Pb2Hg4SSe5 (space group P3m1)
functional: PET-OMat-S (machine-learned potential)
formation enthalpy: -0.24 eV/atom

HgInAsS (space group R3m)
functional: HSE06
formation enthalpy: -0.33 eV/atom

Nb3Mo3SiGe (space group R3)
functional: PET-OMAD-S (machine-learned potential)
formation enthalpy: -0.35 eV/atom

cadmium lead sulfide (CdPb4S5) (space group I4/mmm, #139)
functional: HSE06
formation enthalpy: -0.57 eV/atom

barium magnesium copper arsenide (Ba3Mg2Cu2As4) (space group P-3m1, #164)
functional: PBEsol
formation enthalpy: -0.85 eV/atom

calcium iridium cobalt silicide (CaIrCoSi2) (space group F222, #22), F222-ordered
functional: optPBE-vdW
remark: doubtful: it includes the strain energy of another functional's geometry
formation enthalpy: -0.75 eV/atom

beryllium cadmium selenide (Be2CdSe3) (space group Cc, #9)
functional: HSE06
formation enthalpy: -0.83 eV/atom

intermetallic Ta3Mn2Pd (space group P4/mmm, #123)
functional: PBEsol
formation enthalpy: -0.24 eV/atom

intermetallic TiZr6Bi (space group P-3, #147)
functional: MACE-MPA-0 (machine-learned potential)
formation enthalpy: -0.10 eV/atom

intermetallic Ni8Al (space group I4/mmm, #139)
functional: r²SCAN
remark: doubtful: it includes the strain energy of another functional's geometry
formation enthalpy: -0.17 eV/atom

barium molybdenum oxide (BaMoO4) (space group I4_1/amd, #141)
functional: HSE06
formation enthalpy: -2.61 eV/atom
lab value: BaMoO4 (I41/a): formation enthalpy = -372.4 kcal/mol (298 K)

Fe4CoTl5 (space group P4/mmm)
functional: SevenNet-l3i5 (machine-learned potential)
formation enthalpy: 0.66 eV/atom

Hg2Mg2S3Te (space group Pmmm, #47)
functional: PBEsol
formation enthalpy: -0.61 eV/atom

intermetallic Y2PtPd3 (space group R-3m, #166)
functional: HSE06
remark: doubtful: it includes the strain energy of another functional's geometry
formation enthalpy: -1.02 eV/atom

MoVPt2S8 (space group P2)
functional: SevenNet-l3i5 (machine-learned potential)
remark: doubtful: it includes the strain energy of another functional's geometry
formation enthalpy: -0.50 eV/atom

iron germanide (FeGe2) (space group P4_2/mnm, #136)
functional: HSE06
remark: doubtful: it includes the strain energy of another functional's geometry
formation enthalpy: 0.34 eV/atom

calcium hafnium bismuth oxide (Ca2HfBiO6) (space group P2_1/c, #14)
functional: PBEsol
formation enthalpy: -2.62 eV/atom

niobium tantalum germanide (NbTaGe) (space group I4/mmm, #139)
functional: MACE-MPA-0 (machine-learned potential)
formation enthalpy: -0.33 eV/atom

Nb2MoReSe8 (space group P3m1)
functional: rVV10
formation enthalpy: -0.55 eV/atom

SnHgGePAs (space group Pm, #6)
functional: HSE06
formation enthalpy: 0.00 eV/atom

YSiGe (space group P6/mmm, #191)
functional: r²SCAN
formation enthalpy: -0.51 eV/atom

MnNi6In (space group P4/mmm)
functional: SevenNet-l3i5 (machine-learned potential)
formation enthalpy: -0.10 eV/atom

yttrium copper nickel germanide (YCuNiGe2) (space group I-4m2, #119)
functional: PBEsol
formation enthalpy: -0.66 eV/atom

LaY2Co4Ga2 (space group C2/m)
functional: SevenNet-l3i5 (machine-learned potential)
formation enthalpy: -0.40 eV/atom